Formula, Case, Theory, Remark, E_seg at the most stable site vs. the same site type in bulk CoSi2 (negative if bound) [eV]
Σ3 (112)[1-10] symmetric tilt grain boundary in fluorite CoSi2 with Mn at the Co site, 0.96 solutes per nm² of boundary, GGA-PBEsol, not checked against measurements, -0.67